Simulation summary

compound  symmetry  functional  mean atomic volume [A^3/atom]
SrMg$_5$TeSe$_5$  #1  GGA-PBEsol  23
Cd$_8$S$_6$TeSe  #6  HSE  27